Simulation summary

Formula	Symmetry	System	Functional	Remark	Result
HfSe3TeZr	C2/m, No. 12	two-dimensional structure, number of layers: 3	HSE06+D3	-	EA 5.1 eV
AlHf2Zr3	Amm2, No. 38	-	HSE06	-	average DOS within approximately ±0.4 eV of the Fermi level 0.557 states/eV per atom
Rh5Sc4Zr	P4/mmm, No. 123	(1 1 0) surface, d_slab = 9.0 Å	HSE03	-	average DOS within approximately ±0.2 eV of the Fermi level 0.500 states/eV per atom
Mg2O4SnZn	Pmm2, No. 25	substitutional copper on the zinc site, site fraction 1/4	HSE06+D3(BJ)	doubtful: it includes the strain energy of another functional's geometry	ΔE_sub 2.0 eV
Y4ScAs5	I4/m	(100) surface, 9.0 Å film	HSE06	-	E_vac − E_VBM 4.3 eV
La2ZnGa3Al4	P-4m2	Sn substituting for Ga (5-fold site), 1 in 12	HSE06	doubtful	ΔE_sub 0.8 eV
Co13Pd	Cm, No. 8	neutral vacancy on the cobalt sublattice (site 7 of 13), 42-site supercell	PBEsol	-	avg. 1NN radial relaxation around the defect (+ outward, − inward) -0.019 Å; greatest distance moved by any host atom 0.080 Å
Co2Fe5Ni	R3m, No. 160	substitutional silver on the iron site (site 2 of 5), site fraction 1/20	r2SCAN+rVV10	-	average DOS within approximately ±0.4 eV of the Fermi level 0.616 states/eV per atom; electron spin polarization in an energy window around EF -53.73 %; net spin magnetisation per cell 71.42 Bohr magnetons; largest on-site spin moment 3.028 Bohr magnetons
LaSiZn	P63/mmc, No. 194	(11-20) surface, d_slab = 4.2 Å	r2SCAN	-	surface energy 1.3 J m-2
SeSi3Te3Y8	R-3m, No. 166	neutral hydrogen interstitial, 30-site supercell	PBEsol	-	average DOS within approximately ±0.4 eV of the Fermi level 0.396 states/eV per atom
Sc3SiTe2	C2/m, No. 12	(0 1 0) surface, d_slab = 12.0 Å	SG4	doubtful: it includes the strain energy of another functional's geometry	surface energy 1.5 J m-2
AsFSrZn	-	film, in (100) orientation,, film thickness ~8 Å	PBEsol	-	cell parameter a 4.075 Å; unit-cell parameter b 9.023 Å; average nearest-neighbor distance 2.420 Å; vertical height h between the lowest and highest atoms 6.375 Å
CdO2Zn	R3m, No. 160	substitutional selenium on the oxygen site (next to 3 Cd and 1 Zn), site fraction 1/16	r2SCAN+rVV10	-	calculated highest occupied to lowest unoccupied eigenvalue gap 0.000 eV
InAl8	I4/mmm	(001) surface, 8.0 Å film	HSE06	doubtful: it includes the strain energy of another functional's geometry	surface energy 0.9 J m-2
MgPd6Ag5	C2/m	neutral Pd vacancy (next to 7 Ag, 1 Mg and 4 Pd), 36-atom cell	r2SCAN+D3(BJ)	-	average DOS within approximately ±0.4 eV of the Fermi level 0.388 states/eV per atom
PbS2	-	film, in (010) orientation,, film thickness ~10 Å	LDA	-	EA 3.9 eV
A15 SnV3	-	-	AM05	-	average DOS within approximately ±0.4 eV of the Fermi level 1.392 states/eV per atom
Ca2N2Sr	P-3m1, No. 164	(11-20) surface, d_slab = 7.9 Å	PBEsol+D3	-	EA 1.0 eV
Ag2Al9Cu	P-3, No. 147	neutral silver self-interstitial, 36-site supercell	LDA	-	average DOS within approximately ±0.4 eV of the Fermi level 0.342 states/eV per atom
B6CaV2	Immm, No. 71	-	PBEsol	-	ΔEf -0.6 eV/atom
Fe2GeMn	F-43m, No. 216	(1 1 0) surface, d_slab = 6.0 Å	PET-OMat-S (machine-learned potential)	-	surface energy 1.6 J m-2
HgMg2Te3	Cc, No. 9	substitutional silver on the magnesium site (site 1 of 2), 8.33% Ag substitution	PBEsol	-	calculated largest gap near EF 1.014 eV; calculated highest occupied to lowest unoccupied eigenvalue gap 0.000 eV
Zr5TaZn4	P4/mmm	-	MACE-MPA-0 (machine-learned potential)	without LO-TO splitting	highest Γ-point phonon frequency 183 cm^-1
CdCsN3O6	R3, No. 146	substitutional sulfur on the nitrogen site, 16.7% S substitution	HSE06	-	lattice parameter c 9.535 Å; mean distance between the dopant and its 2 nearest neighbours 1.497 Å; volume change per atom 4.719 %
AsPSc2	P63/mmc, No. 194	-	PBEsol	-	average volume per atom 19 A^3/atom
Hf3ZrTiSe10	Cm	-	rVV10	-	average volume per atom 25 A^3/atom
Cu2Ge2Ni3	R-3m, No. 166	-	PBEsol	without LO-TO splitting	highest Γ-point phonon frequency 300 cm^-1
In3Al2PSb4	Cm	(010) surface, 4.4 Å film	HSE06	-	calculated bandgap energy 2.0 eV
Bi6TeO12	R-3	Zr substituting for Bi, 1 in 12	r2SCAN	-	net spin magnetisation per cell 1 Bohr magnetons; largest on-site spin moment 0.160 Bohr magnetons
LaAgSeTe	P21/c	neutral Se-on-Te antisite, 32-atom cell, from the pure elements	PET-OMat-S (machine-learned potential)	-	defect formation energy -0.3 eV
Sb2AsS2	C2/m	In substituting for Sb (3-fold site), 1 in 12	HISS	-	calculated largest gap near EF 1.227 eV; calculated highest occupied to lowest unoccupied eigenvalue gap 1.227 eV
GaRhSr	P4/nmm, No. 129	(1 0 1) surface, d_slab = 11.2 Å	PBEsol	-	surface energy 1.1 J m-2